Calculated properties

Calculations on monoclinic BiTi2Se6 (C2/m) with r2SCAN+rVV10 yield a field gradient Vzz (Ti) of -1.57 ×10²¹ V/m², a field gradient's asymmetry (Ti) of 0.29, a quadrupole coupling size (Ti) of 9.38 MHz, a highest NQR line (Ti) of 1.99 MHz, a field gradient Vzz (Bi) of 14.4 ×10²¹ V/m² and a field gradient's asymmetry (Bi) of 0.53.

With r²SCAN, we obtain for cubic CrMnRuSn (F-43m) a magnetisation of 0.20 T and a spin polarisation at Fermi level of 84 %.

Calculations on triclinic C12H11N5O6S (P-1) with r2SCAN+rVV10 yield an electrons per atom (filled shells, C 2p) of 2.6, a band centre from the valence band top (filled shells, C 2p) of -4.99 eV, an electrons per atom (filled shells, H 1s) of 0.6, a band centre from the valence band top (filled shells, H 1s) of -5.74 eV, an electrons per atom (filled shells, O 2p) of 4.5 and a band centre from the valence band top (filled shells, O 2p) of -3.48 eV.

Calculations on orthorhombic ScZn (Pnma) with r²SCAN yield a mean Bader charge (Sc) of 1.39 e and a mean Bader charge (Zn) of -1.39 e.